Simulation summary

Formula & Method & Remark & Rate per path of descending the step by exchange (25 °C) [s⁻¹] & Rate per path of descending the step by exchange (100 °C) [s⁻¹] & Rate per path of descending the step by exchange (250 °C) [s⁻¹] & Rate per path of descending the step by exchange (400 °C) [s⁻¹] \\
\hline
Ru monomer at an A step (square microfacet) on Ru(0001), with Si at every third edge site & transition-state theory on RPBE with PBEsol's prefactor & the same calculation in r2SCAN+rVV10 missed its lab check on barriers; functionals disagree on its spin; the added element's arrangement is assumed; the prefactor is assumed, and may be tenfold off & 1e+06 & 2.1e+07 & 6.4e+08 & 4.3e+09 \\